orthorhombic TcOCl$_{2}$ (Immm)
functional: r2SCAN+rVV10
mean Bader basin volume (Tc): 11.7 Å³
mean Bader basin volume (O): 12.6 Å³
mean Bader basin volume (Cl): 24.9 Å³

MnFeTe4 (P2/m)
functional: r2SCAN+rVV10
plasma frequency: 4.12 eV
rms Fermi velocity: 6.00 ×10⁵ m/s
resistivity times mean free path: 19.0 ×10⁻¹⁶ Ω m²
lowest plasma frequency: 4.01 eV
highest plasma frequency: 4.24 eV
resistivity times mean free path along best axis: 18.3 ×10⁻¹⁶ Ω m²

Ca2Ag2Zn3 (C2/m)
functional: DFT (r2SCAN)
width of hyperbolic range: 0.00 eV
mean interband ε2 from 800 to 2500 nm: 44

AgAlTeSe (I212121)
functional: r2SCAN+rVV10
electron mass (along c): 0.16 m_e
electron mass (along a): 0.18 m_e
electron mass (along b): 0.19 m_e

rhombohedral NbRb$_{3}$PoSe$_{3}$ (R3m)
functional: r2SCAN+rVV10
field gradient Vzz (Rb): -4.35 ×10²¹ V/m²
field gradient's asymmetry (Rb): 0.25
quadrupole coupling size (Rb): 14.0 MHz
highest NQR line (Rb): 7.09 MHz
field gradient Vzz (Nb): 2.28 ×10²¹ V/m²
field gradient's asymmetry (Nb): 0.00

monoclinic C$_{15}$H$_{14}$INO (P2$_{1}$)
functional: r2SCAN+SOC
valence spin splitting: 5 meV
conduction spin splitting: 4 meV

TiNi5Sb (P4/mmm)
functional: DFT (r2SCAN)
absorption of a small sphere in water (400 to 700 nm): 12 μm²/μm³
absorption of a small sphere in water (700 to 1350 nm): 2.4 μm²/μm³

rutile MoO2 (P42/mnm)
functional: r2SCAN+U
plasma frequency: 2.20 eV
rms Fermi velocity: 4.70 ×10⁵ m/s
resistivity times mean free path: 49.6 ×10⁻¹⁶ Ω m²
lowest plasma frequency: 1.70 eV
highest plasma frequency: 2.41 eV
resistivity times mean free path along best axis: 42.8 ×10⁻¹⁶ Ω m²

monoclinic CuBaAs$_{2}$O$_{7}$ (P2$_{1}$/c)
functional: r2SCAN+U
nearest neighbours (As–O): 1.65 Å
nearest neighbours (Cu–O): 1.93 Å
nearest neighbours (Ba–O): 2.64 Å

CsAgMgS2 (Cmme)
functional: r2SCAN+rVV10 shifted to the HSE06 gap
refractive index at long wavelengths: 2.09
electronic permittivity: 4.38
refractive index at 589 nm: 2.18
birefringence at long wavelengths: 0.060
birefringence at 589 nm: 0.071
Abbe number: 17

monoclinic Au$_{5}$Pd$_{5}$Fe$_{2}$ (C2/m)
functional: DFT (r2SCAN)
mean Bader charge (Fe): 0.93 e
mean Bader charge (Pd): -0.09 e
mean Bader charge (Au): -0.28 e

tetragonal Ga$_{3}$Ni$_{4}$Sr$_{2}$Si (P$\bar{4}$m2)
functional: DFT (r2SCAN)
colour CIELAB (L*): 83
colour CIELAB (a*): -1
colour CIELAB (b*): 11
colour CIELAB (C*): 11

Sr2Au2Al (Fdd2)
functional: DFT (r2SCAN)
colour CIELAB (L*): 84
colour CIELAB (a*): 1
colour CIELAB (b*): 1
colour CIELAB (C*): 1

triclinic C$_{18}$H$_{30}$F$_{2}$O$_{2}$P$_{2}$ (P$\bar{1}$)
functional: r2SCAN+rVV10
theoretical band gap: 3.18 eV

tetragonal AlZn$_{2}$Ti (P4/mmm)
functional: DFT (r2SCAN)
interband ε2 (0.5 eV): 23
interband ε2 (0.75 eV): 23
interband ε2 (1 eV): 23
interband ε2 (1.25 eV): 18
interband ε2 (1.5 eV): 18
interband ε2 (2 eV): 17

monoclinic NiZn$_{2}$SeO$_{6}$ (C2/c)
functional: r2SCAN+U
net moment: 0.20 μB per atom

Cs2WS4 (P21/m)
functional: r2SCAN+rVV10
mean Bader basin volume (Cs): 37.7 Å³
mean Bader basin volume (W): 15.2 Å³
mean Bader basin volume (S): 35.6 Å³

rhombohedral GaNa$_{6}$F$_{12}$ (R$\bar{3}$)
functional: DFT (r2SCAN)
field gradient Vzz (Na): 0.86 ×10²¹ V/m²
field gradient's asymmetry (Na): 0.17
quadrupole coupling size (Na): 2.17 MHz
highest NQR line (Na): 1.09 MHz
field gradient Vzz (Ga): 2.19 ×10²¹ V/m²
field gradient's asymmetry (Ga): 0.00

orthorhombic AlZn$_{2}$Pt$_{5}$ (Pbam)
functional: DFT (r2SCAN)
reflectance (450 nm): 60 %
reflectance (550 nm): 65 %
reflectance (633 nm): 68 %
reflectance (650 nm): 69 %

orthorhombic MgK$_{2}$Cl$_{3}$F (Immm)
functional: DFT (r2SCAN)
hole mass (along a): 0.92 m_e
hole mass (along b): 6.2 m_e
hole mass (along c): 10 m_e

Ba3AuP (P21/m)
functional: r2SCAN+rVV10
reflectance (450 nm): 35 %
reflectance (550 nm): 30 %
reflectance (633 nm): 26 %
reflectance (650 nm): 26 %

hexagonal Ta$_{3}$AlS$_{6}$ (P6$_{3}$/mcm)
functional: DFT (r2SCAN)
interband ε2 (0.5 eV): 0.08
interband ε2 (0.75 eV): 0.01
interband ε2 (1 eV): 0.00
interband ε2 (1.25 eV): 0.95
interband ε2 (1.5 eV): 5.0
interband ε2 (2 eV): 9.3

monoclinic Cs$_{2}$SeS (P2$_{1}$/c)
functional: r2SCAN+rVV10
volume: 39.4 Å³ per atom

La2Ni2Si (Immm)
functional: DFT (r2SCAN)
width of hyperbolic range: 0.00 eV
mean interband ε2 from 800 to 2500 nm: 35

rhombohedral AgPd$_{2}$Ge$_{4}$ (R$\bar{3}$m)
functional: DFT (r2SCAN)
states at the Fermi level per eV per atom of its element (Pd 4d): 0.22
states at the Fermi level per eV per atom of its element (Ag 4d): 0.11
states at the Fermi level per eV per atom of its element (Ge 4s): 0.080
states at the Fermi level per eV per atom of its element (Ge 4p): 0.42

BaRh2In2 (Fddd)
functional: DFT (r2SCAN)
colour CIELAB (L*): 77
colour CIELAB (a*): 0.00
colour CIELAB (b*): 3
colour CIELAB (C*): 3

cubic Sc$_{3}$GeN (Pm$\bar{3}$m)
functional: DFT (r2SCAN)
absorption of a small sphere in water (400 to 700 nm): 17 μm²/μm³
absorption of a small sphere in water (700 to 1350 nm): 6.1 μm²/μm³

Ba2MgAgZn2 (Ibam)
functional: DFT (r2SCAN)
nearest neighbours (Ag–Zn): 2.77 Å
nearest neighbours (Mg–Zn): 2.78 Å
nearest neighbours (Ba–Zn): 3.42 Å

tetragonal Y$_{3}$S$_{4}$ (I4/mmm)
functional: DFT (r2SCAN)
states at the Fermi level: 0.23 per eV per atom

triclinic Bi$_{2}$In$_{3}$Mg$_{4}$ (P$\bar{1}$)
functional: r2SCAN+rVV10
reflectance (450 nm): 75 %
reflectance (550 nm): 76 %
reflectance (633 nm): 78 %
reflectance (650 nm): 78 %

orthorhombic MnV$_{5}$ (Cmmm)
functional: DFT (r2SCAN)
mean Bader charge (V): 0.17 e
mean Bader charge (Mn): -0.85 e

monoclinic Nb$_{4}$Mg$_{2}$K$_{2}$O$_{13}$ (C2/m)
functional: DFT (r2SCAN)
volume: 13.8 Å³ per atom